Computed values

- SiGeS3Se (space group P1): r2SCAN (remark: doubtful: it includes the strain energy of another functional's geometry) enthalpy of mixing ΔH_mix from the Cm end members Si2S3Se and Ge2S3Se 5.797 meV atom⁻¹